| formula | symmetry | system | method | remark | result |
|---|---|---|---|---|---|
| pyrochlore-type indium disilicate | - | under biaxial strain of -1% in the (001) plane | PBEsol | - | elastic strain energy 3.203 meV/atom; average of the two in-plane principal stresses (tension taken as positive) -5.014 GPa |
| scandium dioxide (ScO2) | C2/m | under biaxial strain of -1.2% in the (001) plane | r2SCAN+D3(BJ) | - | elastic strain energy 3.155 meV/atom; average of the two in-plane principal stresses (tension taken as positive) -4.123 GPa |
| ε-tungsten semicarbide | - | +1.6% [0001] uniaxial strain | PET-OMat-S (machine-learned potential) | - | elastic strain energy 2.741 meV/atom; σ_uniaxial (tensile > 0) 4.233 GPa |
| PdPtCu2O4 | P2/m | -3% uniaxial strain along [001], other dimensions held | r2SCAN | doubtful | elastic strain energy 16.86 meV/atom |